DFT results

| crystal | space group | functional | remark | excess enthalpy over a mechanical mixture of R3 Na2GeTeO6 and R3 Li2GeTeO6 [meV atom⁻¹] |
|---|---|---|---|---|
| NaLiGeTeO6 | R3, no. 146 | rSCAN | doubtful: it includes the strain energy of another functional's geometry | 12.83 |